Computed values

Task: estimate the GGA-PBEsol result for the (001) surface of B20 NiSi [P213] (6.7 Å film).
Answer: D(E) averaged from about 0.2 eV below to about 0.2 eV above E_F 0.375 states/eV per atom

Task: estimate the PET-OMAD-S (machine-learned potential) result for Sc2Ta2GaAs(110) [#22] (6.8 Å thick film).
Answer: surface energy γ 1.89 J m⁻²

Task: estimate the HSE result for the (001) surface of WMo2Si6 [C222] (6.6 Å film).
Answer: work function 4.27 eV

Q: What does r2SCAN+SOC give for PaC2(001) [#139] (6.1 Å thick film) (remark: doubtful: it includes the strain energy of another functional's geometry)?
A: The surface energy γ is 1.74 J m⁻².

Q: What does GGA-PBEsol give for SnSi2Ge3 [#156]?
A: The formation energy is 0.08 eV/atom.

Task: estimate the PBEsol+D3(BJ) result for K4ZnAs2(11-20) [#166] (11.4 Å thick film) (remark: doubtful: it includes the strain energy of another functional's geometry).
Answer: surface energy γ 0.51 J m⁻²

Q: What does PET-MAD-S 1.6 (machine-learned potential) give for Cd8SeS3Te4 [P3m1]?
A: The formation energy is -0.65 eV/atom.

Task: estimate the GGA-PBE result for ordered Ta0.5Nb0.5N(11-20) [#187] (4.4 Å thick film).
Answer: work function 4.00 eV